Q: What does r2SCAN molecular dynamics give for the recoil ejection of H from the surface of p(2×2)-reconstructed Si(100) slab (initially adsorbate-free, tilted dimers) with HF added at an areal density of 6.8 nm⁻² (one trajectory with 3.729 eV imparted along the outward normal to H lying 1.88 Å below the uppermost atom and held to the surface by 1 H-Si bond, 1.18 nm² surface cell at 0 K)?
A: The pull-back force on H at 2.13 fs is 3.05 eV/Å, the pull-back force on H at 4.97 fs is 2.51 eV/Å, the pull-back force on H at 9.29 fs is 0.77 eV/Å, the pull-back force on H at 15.43 fs is 0.29 eV/Å, the pull-back force on H at 23.41 fs is 0.09 eV/Å and the pull-back force on H at 33.91 fs is 0.00 eV/Å.